{"formula": "orthorhombic thallium fluoride", "sg": "Pbcm", "case": "nanosheet, 2 ML", "xc": "HSE06@PBE", "electron affinity [eV]": 2.32}
{"formula": "ordered GaAs0.5P0.5", "sg": "Cm", "case": "(010) facet, t_film = 17.6 Å", "xc": "DFT (PBE)", "electron affinity [eV]": 3.84}